DFT results

Task: estimate the r2SCAN result for O₃Sr₂Zn [Pnma].
Answer: average phonon frequency of the Sr atoms 148 cm⁻¹, average phonon frequency of the Zn atoms 192 cm⁻¹ and average phonon frequency of the O atoms 353 cm⁻¹

Q: What does r2SCAN give for AlCa₂CuO₅ [Ima2]?
A: The average phonon frequency of the Ca atoms is 222 cm⁻¹, the average phonon frequency of the Cu atoms is 256 cm⁻¹, the average phonon frequency of the Al atoms is 473 cm⁻¹ and the average phonon frequency of the O atoms is 411 cm⁻¹.

Task: estimate the r²SCAN+rVV10 result for AlAsSe₃ [C2/m].
Answer: average phonon frequency of the Al atoms 291 cm⁻¹, average phonon frequency of the As atoms 161 cm⁻¹ and average phonon frequency of the Se atoms 139 cm⁻¹

Q: What does r2SCAN give for Ag₂Sr [Imma]?
A: The average phonon frequency of the Sr atoms is 98 cm⁻¹ and the average phonon frequency of the Ag atoms is 87 cm⁻¹.

Q: What does r2SCAN give for AgCaO₄V [Pnma]?
A: The average phonon frequency of the Ag atoms is 76 cm⁻¹, the average phonon frequency of the Ca atoms is 210 cm⁻¹, the average phonon frequency of the V atoms is 407 cm⁻¹ and the average phonon frequency of the O atoms is 408 cm⁻¹.

Task: estimate the r²SCAN+rVV10 result for C₇H₃N₂NaO₆ [P3₁21].
Answer: average phonon frequency of the Na atoms 200 cm⁻¹, average phonon frequency of the C atoms 891 cm⁻¹, average phonon frequency of the O atoms 478 cm⁻¹, average phonon frequency of the N atoms 910 cm⁻¹ and average phonon frequency of the H atoms 1651 cm⁻¹

Task: estimate the r2SCAN result for B₄CoSc [Pbam].
Answer: average phonon frequency of the Sc atoms 248 cm⁻¹, average phonon frequency of the Co atoms 255 cm⁻¹ and average phonon frequency of the B atoms 637 cm⁻¹

Task: estimate the r2SCAN result for LuCu2Si2 [I4/mmm].
Answer: average phonon frequency of the Lu atoms 99 cm⁻¹, average phonon frequency of the Cu atoms 161 cm⁻¹ and average phonon frequency of the Si atoms 327 cm⁻¹